{"formula": "Sc5SbSe4", "sg": "No. 71", "xc": "Eliashberg theory (on r2SCAN's linear response, with PBEsol's spin-orbit correction)", "coherence length without defects in r2SCAN, with any correction for spin-orbit coupling [nm]": 81, "product of λ and the phonons' mean square energy in r2SCAN, with any correction for spin-orbit coupling [meV²]": 178, "logarithmic mean energy of the phonons that couple in r2SCAN, with any correction for spin-orbit coupling [meV]": 12.5}